Simulation summary

Crystal; Symmetry; Case; Method; Remark; Substitution energy [eV]
orthorhombic Cd1 K2 O2; Pbcn; cesium dopant on a potassium site, 1 in 16; PBEsol; -; 0.22
MoO3-II; P21/m; Ge substituting for Mo, 1 in 8; r2SCAN; doubtful: it includes the strain energy of another functional's geometry; 6.05